crystal  case  functional  remark  result
palmierite-type strontium phosphate  sulfur atom occupying an oxygen lattice site (S<sub>O</sub>), Wyckoff position 6c at (0, 0, 0.33)  r2SCAN with HSE06 band edges  -  emission width at 300 K (electron capture at charge +2) 1.13 eV
sinoite (disilicon dinitride oxide)  boron atom occupying a silicon lattice site (B<sub>Si</sub>)  HSE06  further charges may be stable  emission width at 300 K (electron capture at charge 0) 0.78 eV